When cleavage through a sheet of Al on Ru sites in the (0001) plane of hexagonal Ru (#194) (Al areal density 7.9 nm⁻², i.e. 1 per 2 in-plane primitive cells, uncharged cell, interlayer spacing 2.13 Å at the cut) is calculated with DFT (r2SCAN) (remark: r2SCAN probably overstates the clean faces' magnetism), the traction (at a rigid opening of 2.2 Å) is 6.04 GPa.
We ran DFT-PBEsol on cleavage on the (001) plane of tetragonal FePt (#123) (CuAu-type (L1_0), complementary Fe and Pt terminations, layers 1.86 Å apart before cleavage) and found that its traction (at a rigid opening of 1.4 Å) is 20.0 GPa, its traction (at a rigid opening of 1.9 Å) is 10.7 GPa, its traction (at a rigid opening of 2.6 Å) is 3.79 GPa and its traction (at a rigid opening of 3.6 Å) is 0.61 GPa.